According to r2SCAN+rVV10, the Co monomer on Ta(110) with a quarter of the first-layer atoms replaced by Ru (remark: the added element's arrangement is assumed) has a minimum adatom–Ta distance at the TS of the lowest-barrier hop of 2.42 Å, an adatom z coordinate at the saddle point of the easiest hop, with the clean surface's topmost atom at z = 0 of 1.92 Å, a Bader charge in the transition state (TS) of the easiest hop of -0.36 e and a magnitude of the adatom's Hirshfeld magnetic moment (spin only) at the easiest hop's transition state of 1.88 μ_B.